Computed values

- Hg5Se4Te [I-4m2], (100) surface, 6.6 Å film: DFT-LDA (remark: doubtful: it includes the strain energy of another functional's geometry) γ_surf 0.31 J m-2
- cobalt gold silicide (CoAuSi₂) [No. 26], (010) surface plane, t_film = 6.0 Å: GGA-PBE DOS within ~0.2 eV of EF 0.733 states/eV per atom